First-principles data

RhMg₂Sc₂ (I4/mmm); phonons alone in r²SCAN, at 300 K; electron mean free path λ at room temperature (r2SCAN, with any SOC correction): 10.3 nm; phonon-limited electrical resistivity at room temperature (r2SCAN, including any spin-orbit correction): 18.93 μΩ·cm
chalcopyrite InLiTe₂; a photodiode's simulation (drift-diffusion, with HSE06's gap and AMSET on r²SCAN's bands); product of 3 dB bandwidth and QE: 0.00 GHz; quantum efficiency under 670 nm illumination: 0.00 %
TaThC₂ (Pnma); r2SCAN; E_f: -0.60 eV per atom
scheelite-type ReNaO₄; HSE06; E_f: -1.79 eV per atom [measured: formation enthalpy -1043.5 kJ/mol]
ordered SrSe₀.₇₅S₀.₂₅ (R3̄m); r²SCAN+rVV10; average volume per atom: 29.6 Å^3/atom
Zr₂O (P3̄m1); isotropic Eliashberg theory in r²SCAN; T_c from the isotropic Eliashberg equations using r2SCAN with any SOC correction applied: 0.2 K
Zn₃Sc₂ (I4/mmm); r2SCAN; total magnetic moment per atom: 0.00 μ_B/atom
Bi₂GeO₅ (Pnma); the Bethe-Salpeter equation (on r²SCAN's bands); BSE binding energy of the lowest singlet exciton: 0.311 eV; splitting between the lowest singlet and the first non-dark singlet: 102 meV
Co₂Fe₈Si (C2/m); r2SCAN; E_f: -0.16 eV per atom
InCd₂AgS₄ (Pmn2₁); HSE06; calculated E_g (direct): 1.89 eV
MoMg₃N₄ (Pmn2₁); HSE06 with spin-orbit coupling; conduction-band density of states mass m_d* on the n-type side: 5.37 m₀; calculated excess of the smallest direct bandgap over the fundamental bandgap: 0.07 eV
NaPdPS4 (I4/mcm); the Bethe-Salpeter equation for an X-ray absorption spectrum (on r²SCAN's bands); σ_abs at the first P K-edge XAS peak (BSE): 0.88 Mb
CdGa4Sb4S (R3m); HSE06; calculated band gap: 0.58 eV
In₂Pd₄La (I4/mmm); r2SCAN; average volume per atom: 19.3 Å^3/atom
Ag₃CsTe₂ (C2/m), (401̄) slab; r²SCAN+rVV10; E_surf: 0.45 J/m^2
FeSb₄ (C2/m); PBEsol; total magnetic moment per atom: 0.00 μ_B/atom